Compound  Symmetry  System  Method  Result
Zr6Si2B  P-62m  -  r2SCAN meta-GGA  formation enthalpy -0.66 eV atom⁻¹
Li2Hf3N4  Immm  (011) facet  r2SCAN meta-GGA  work function 2.13 eV
BaScThZrN4  P2/m  -  r2SCAN meta-GGA  shear modulus 94 GPa; Young's modulus E 235 GPa
MgPd2Al  Fm-3m  (221) facet  r2SCAN meta-GGA  work function 4.09 eV
Hf2CN  P6_3/mmc  -  a learned potential, on a structure that the potential relaxed and DFT didn't  MLIP-relaxed volume (no DFT relaxation) 12.29 Å^3/atom; MLIP formation energy (MLIP-relaxed structure, no DFT relaxation) -1.395 eV atom⁻¹; energy relative to competing phases from a machine-learning potential, on a geometry optimized with the potential but not with DFT 182 meV per atom
HgZn2S3  Cmc21  -  HSE06+D3  mean atomic volume 20.9 Å^3/atom
RhPdSi  F-43m  -  r2SCAN meta-GGA  shear modulus 68 GPa; Young's modulus E 183 GPa
CoNi2  P63/mmc  (0001) surface  r2SCAN meta-GGA  work function 4.77 eV